Computed values

Crystal & Symmetry & System & Theory & Result \\
\hline
(100) ordered GaP0.8As0.2 surface & Imm2 & t_film = 5.9 Å & HSE06@PBE & ionization potential (IP) 5.75 eV \\
ordered Hf0.5Zr0.5C & P4/mmm & - & PET-OMAD-S (machine-learned potential) & ΔEf -0.97 eV per atom \\